Calculated properties

Compound  Symmetry  System  Method  Lowest q = 0 optical phonon frequency ν_opt (minus sign if imaginary) [cm-1]
orthorhombic W5Ag  Cmmm, no. 65  +1% biaxial strain in the (001) plane  DFT (PBEsol)  -36.88